{"formula": "aqueous cleavage of the Si-Sb bond of SiH2(OH)-SbH2 (a cluster model of antimony-doped silicon) by F⁻", "case": "associative pathway, 3 additional explicit waters, etchant concentration 1 mol/L", "xc": "ωB97M-V/SMD//B3LYP-D4", "remark": "this method missed its lab check", "Gibbs free energy of the reactant complex relative to the separated reactants at 25 °C [kJ/mol]": 21.5, "G_rel of the 1st TS (forming Si–F bond, 25 °C, zero at separated reactants) [kJ/mol]": 41.6, "Gibbs free energy of the first intermediate (adduct) relative to the separated reactants at 25 °C [kJ/mol]": 15.0, "G(TS2) − G(separated reactants) for the Si–Sb bond-breaking step at 25 °C [kJ/mol]": 25.2, "second-intermediate free energy referenced to the free reactants (bond broken, entering group bonded to the centre, 25 °C) [kJ/mol]": 4.4, "ΔG‡ for H transfer via TS3 measured from the separated reactants at 25 °C [kJ/mol]": 23.0}